Compound & System & Method & Remark & Result \\
\hline
process HF + Sn(OH)$_{3}$(NHSn(OH)$_{3}$) → Sn(OH)$_{3}$(NH$_{2}$) + SnF(OH)$_{3}$ in the aqueous phase & undissociated molecules at 1 mol/L in pure water, no explicit solvent & r2SCAN-D4/SMD//B3LYP-D4 & checked against only a few measurements; the continuum hydrates HF too weakly & Gibbs energy of reaction at 25 °C -49.4 kJ/mol \\
aqueous reaction with reactants HF and SiCl(OH)$_{2}$(NHSiH$_{3}$) and products SiH$_{3}$(NH$_{2}$) and SiFCl(OH)$_{2}$ & undissociated molecules at 1 mol/L in pure water, no explicit solvent & ωB97M-V/C-PCM//B3LYP-D4 & checked against only a few measurements & Gibbs energy of reaction at 25 °C -62.5 kJ/mol \\
aqueous reaction with reactants HF and Si(OH)(PH$_{2}$)(SiH$_{3}$)$_{2}$ and products SiF(OH)(PH$_{2}$)(SiH$_{3}$) and SiH$_{4}$ & undissociated molecules at 1 mol/L in pure water, no explicit solvent & r2SCAN-D4/SMD//B3LYP-D4 & checked against only a few measurements; the continuum hydrates HF too weakly & Gibbs energy of reaction at 25 °C -135.9 kJ/mol \\
formation of GaCl(OH)$_{2}$(H$_{2}$O) and In(OH)$_{3}$(H$_{2}$O) from HCl and In(OH)$_{2}$(OGa(OH)$_{2}$(H$_{2}$O))(H$_{2}$O) in aqueous solution & undissociated molecules at 1 mol/L in pure water, no explicit solvent & r2SCAN-D4/SMD//B3LYP-D4 & checked against only a few measurements & Gibbs energy of reaction at 25 °C -25.4 kJ/mol \\
aqueous reaction with reactants HF and SiHF$_{2}$(OH) and products SiF$_{3}$(OH) and H$_{2}$ & undissociated molecules at 1 mol/L in pure water, no explicit solvent & ωB97M-V/C-PCM//B3LYP-D4 & checked against only a few measurements & Gibbs energy of reaction at 25 °C -110.9 kJ/mol \\
aqueous reaction with reactants SiF$_{2}$(SiH$_{3}$)$_{2}$ and NH$_{3}$ and products SiF$_{2}$(NH$_{2}$)(SiH$_{3}$) and SiH$_{4}$ & undissociated molecules at 1 mol/L in pure water, no explicit solvent & LC-ωPBE-D3(BJ)/SMD//B3LYP-D4 & checked against only a few measurements & Gibbs energy of reaction at 25 °C -84.1 kJ/mol \\
the aqueous reaction H3PO4 + Si(OH)2(NHSiH3)(CH2SiH3) → SiH3(NH2) + Si(OH)2(CH2SiH3)(OP(O)(OH)2) & undissociated molecules at 1 mol/L in pure water, no explicit solvent & ωB97M-V/SMD//B3LYP-D4 & checked against only a few measurements & Gibbs energy of reaction at 25 °C -37.0 kJ/mol; electronic energy of reaction -41.0 kJ/mol \\
the aqueous reaction H3PO4 + Ge(OH)3(OGe(OH)3) → P(O)(OH)2(OGe(OH)3) + Ge(OH)4 & undissociated molecules at 1 mol/L in pure water, no explicit solvent & PBE0-D3(BJ)/SMD//B3LYP-D4 & checked against only a few measurements & Gibbs energy of reaction at 25 °C -1.5 kJ/mol \\
reaction in water from reactants Si(OH)$_{3}$(CH$_{3}$) and H$_{3}$PO$_{4}$ to products CH$_{4}$ and Si(OH)$_{3}$(OP(O)(OH)$_{2}$) & undissociated molecules at 1 mol/L in pure water, no explicit solvent & LC-ωPBE-D3(BJ)/SMD//B3LYP-D4 & checked against only a few measurements & Gibbs energy of reaction at 25 °C -88.9 kJ/mol \\
the aqueous reaction HF + Y(OH)2(OYF2(H2O))(H2O) → YF3(H2O) + Y(OH)3(H2O) & undissociated molecules at 1 mol/L in pure water, no explicit solvent & ωB97M-V/SMD//B3LYP-D4 & checked against only a few measurements; the continuum hydrates HF too weakly & Gibbs energy of reaction at 25 °C -35.1 kJ/mol; electronic energy of reaction -12.7 kJ/mol \\
aqueous reaction HF + H13FSi9 (SMILES F[Si]12[SiH2][SiH]3[SiH2][SiH]([SiH2][SiH]1[SiH2]3)[SiH2]2) → H14F2Si9 (SMILES F[Si]1(F)[SiH2][SiH]2[SiH2][SiH2][SiH2][SiH]([SiH2]2)[SiH2]1) & undissociated molecules at 1 mol/L in pure water, no explicit solvent & DLPNO-CCSD(T)/CBS//B3LYP-D4 plus ωB97M-V/SMD solvation & checked against only a few measurements; the continuum hydrates HF too weakly & Gibbs energy of reaction at 25 °C -97.0 kJ/mol \\
the aqueous reaction H2O2 + Hf(NH2)3(NHHf(NH2)3) → Hf(NH2)4 + Hf(NH2)3(OOH) & undissociated molecules at 1 mol/L in pure water, no explicit solvent & r2SCAN-D4/SMD//B3LYP-D4 & checked against only a few measurements & Gibbs energy of reaction at 25 °C -68.6 kJ/mol \\
aqueous reaction with reactants CH$_{3}$C(O)OOH and SiHF$_{2}$(SiH$_{3}$) and products CH$_{3}$COOH and SiHF$_{2}$(OSiH$_{3}$) & undissociated molecules at 1 mol/L in pure water, no explicit solvent & DLPNO-CCSD(T)/CBS//B3LYP-D4 plus ωB97M-V/SMD solvation & checked against only a few measurements & Gibbs energy of reaction at 25 °C -564.6 kJ/mol \\
the aqueous reaction SiH(NH2)3 + H2O2 → Si(OH)(NH2)3 + H2O & undissociated molecules at 1 mol/L in pure water, no explicit solvent & PBE0-D3(BJ)/SMD//B3LYP-D4 & checked against only a few measurements & Gibbs energy of reaction at 25 °C -439.7 kJ/mol \\
the aqueous reaction H2O + SiF3(OS(O)2(OH)) → H2SO4 + SiF3(OH) & undissociated molecules at 1 mol/L in pure water, no explicit solvent & PBE0-D3(BJ)/SMD//B3LYP-D4 & checked against only a few measurements & Gibbs energy of reaction at 25 °C -49.8 kJ/mol \\
aqueous reaction with reactants HCl and Ti(OH)$_{3}$(NH$_{2}$) and products NH$_{3}$ and TiCl(OH)$_{3}$ & undissociated molecules at 1 mol/L in pure water, no explicit solvent & PBE0-D3(BJ)/SMD//B3LYP-D4 & checked against only a few measurements & Gibbs energy of reaction at 25 °C -52.9 kJ/mol \\
formation of SnCl(OH)$_{3}$ and Zn(OH)$_{2}$(H$_{2}$O)$_{2}$ from HCl and Zn(OH)(OSn(OH)$_{3}$)(H$_{2}$O)$_{2}$ in aqueous solution & undissociated molecules at 1 mol/L in pure water, no explicit solvent & DLPNO-CCSD(T)/CBS//B3LYP-D4 plus ωB97M-V/SMD solvation & checked against only a few measurements & Gibbs energy of reaction at 25 °C -53.7 kJ/mol \\
aqueous reaction with reactants H$_{2}$O$_{2}$ and GeH$_{2}$(OH)(SnH$_{3}$) and products H$_{2}$O and GeH$_{2}$(OH)(OSnH$_{3}$) & undissociated molecules at 1 mol/L in pure water, no explicit solvent & LC-ωPBE-D3(BJ)/SMD//B3LYP-D4 & checked against only a few measurements & Gibbs energy of reaction at 25 °C -359.0 kJ/mol \\
reaction between CH$_{3}$COOH and Si(CH$_{3}$)$_{3}$(OSiH$_{3}$) in aqueous solution giving Si(CH$_{3}$)$_{3}$(OC(O)(CH$_{3}$)) and SiH$_{3}$(OH) & undissociated molecules at 1 mol/L in pure water, no explicit solvent & DLPNO-CCSD(T)/CBS//B3LYP-D4 plus ωB97M-V/SMD solvation & checked against only a few measurements & Gibbs energy of reaction at 25 °C 19.9 kJ/mol \\
aqueous reaction with reactants H$_{2}$O and SiF(OH)(OSiH$_{3}$)$_{2}$ and products HF and Si(OH)$_{2}$(OSiH$_{3}$)$_{2}$ & undissociated molecules at 1 mol/L in pure water, no explicit solvent & r2SCAN-D4/SMD//B3LYP-D4 & checked against only a few measurements; the continuum hydrates HF too weakly & Gibbs energy of reaction at 25 °C 32.9 kJ/mol \\
aqueous reaction with reactants CH$_{3}$C(O)OOH and SiH(SiH$_{3}$)(OSiH$_{3}$)$_{2}$ and products CH$_{3}$COOH and Si(OH)(SiH$_{3}$)(OSiH$_{3}$)$_{2}$ & undissociated molecules at 1 mol/L in pure water, no explicit solvent & ωB97M-V/C-PCM//B3LYP-D4 & checked against only a few measurements & Gibbs energy of reaction at 25 °C -447.9 kJ/mol \\
aqueous reaction with reactants Si(NH$_{2}$)$_{2}$(NHSiH$_{3}$)$_{2}$ and H$_{2}$O and products SiH$_{3}$(NH$_{2}$) and Si(OH)(NH$_{2}$)$_{2}$(NHSiH$_{3}$) & undissociated molecules at 1 mol/L in pure water, no explicit solvent & ωB97M-V/C-PCM//B3LYP-D4 & checked against only a few measurements & Gibbs energy of reaction at 25 °C -44.4 kJ/mol \\
process NH$_{3}$ + Si(NH$_{2}$)$_{3}$(N(SiH$_{3}$)$_{2}$) → Si(NH$_{2}$)$_{4}$ + SiH$_{3}$(NHSiH$_{3}$) in the aqueous phase & undissociated molecules at 1 mol/L in pure water, no explicit solvent & ωB97M-V/SMD//B3LYP-D4 & checked against only a few measurements & Gibbs energy of reaction at 25 °C 11.4 kJ/mol; electronic energy of reaction 25.3 kJ/mol \\
the aqueous reaction Br2 + GaCl2(PH2)(H2O) → PH2Br + GaBrCl2(H2O) & undissociated molecules at 1 mol/L in pure water, no explicit solvent & ωB97M-V/SMD//B3LYP-D4 & checked against only a few measurements & Gibbs energy of reaction at 25 °C -190.9 kJ/mol; electronic energy of reaction -193.0 kJ/mol \\
aqueous reaction with reactants H$_{2}$O and Ge(SiH$_{3}$)$_{3}$(OSiH$_{3}$) and products Ge(OH)(SiH$_{3}$)$_{2}$(OSiH$_{3}$) and SiH$_{4}$ & undissociated molecules at 1 mol/L in pure water, no explicit solvent & ωB97M-V/SMD//B3LYP-D4 & checked against only a few measurements & Gibbs energy of reaction at 25 °C -24.8 kJ/mol; electronic energy of reaction -7.3 kJ/mol \\
the aqueous reaction H2O2 + GeF3(SnH3) → H2O + GeF3(OSnH3) & undissociated molecules at 1 mol/L in pure water, no explicit solvent & DLPNO-CCSD(T)/CBS//B3LYP-D4 plus ωB97M-V/SMD solvation & checked against only a few measurements & Gibbs energy of reaction at 25 °C -337.5 kJ/mol \\
the aqueous reaction HCl + Ge(OH)3(OGeH3) → GeH3(OH) + GeCl(OH)3 & undissociated molecules at 1 mol/L in pure water, no explicit solvent & LC-ωPBE-D3(BJ)/SMD//B3LYP-D4 & checked against only a few measurements & Gibbs energy of reaction at 25 °C -25.3 kJ/mol \\
the aqueous reaction HF + Si(NH2)2(OSiH3)(NHSiH3) → SiH3(NH2) + SiF(NH2)2(OSiH3) & undissociated molecules at 1 mol/L in pure water, no explicit solvent & LC-ωPBE-D3(BJ)/SMD//B3LYP-D4 & checked against only a few measurements; the continuum hydrates HF too weakly & Gibbs energy of reaction at 25 °C -74.9 kJ/mol \\
aqueous reaction H2O + In(OH)2(OIn(OH)2(H2O))(H2O) → In(OH)3(H2O) + In(OH)3(H2O) & undissociated molecules at 1 mol/L in pure water, no explicit solvent & r2SCAN-D4/SMD//B3LYP-D4 & checked against only a few measurements & Gibbs energy of reaction at 25 °C 37.1 kJ/mol \\
aqueous reaction with reactants Si(CH$_{3}$)(OSiH$_{3}$)$_{3}$ and NH$_{3}$ and products Si(CH$_{3}$)(NH$_{2}$)(OSiH$_{3}$)$_{2}$ and SiH$_{3}$(OH) & undissociated molecules at 1 mol/L in pure water, no explicit solvent & PBE0-D3(BJ)/SMD//B3LYP-D4 & checked against only a few measurements & Gibbs energy of reaction at 25 °C 53.8 kJ/mol \\
aqueous reaction with reactants H$_{2}$O$_{2}$ and GeH(OH)$_{2}$(GeH$_{3}$) and products H$_{2}$O and GeH(OH)$_{2}$(OGeH$_{3}$) & undissociated molecules at 1 mol/L in pure water, no explicit solvent & ωB97M-V/SMD//B3LYP-D4 & checked against only a few measurements & Gibbs energy of reaction at 25 °C -373.8 kJ/mol; electronic energy of reaction -387.8 kJ/mol \\
aqueous reaction with reactants H$_{2}$O and SiH$_{2}$(GeH$_{3}$)$_{2}$ and products SiH$_{2}$(OH)(GeH$_{3}$) and GeH$_{4}$ & undissociated molecules at 1 mol/L in pure water, no explicit solvent & LC-ωPBE-D3(BJ)/SMD//B3LYP-D4 & checked against only a few measurements & Gibbs energy of reaction at 25 °C -50.8 kJ/mol \\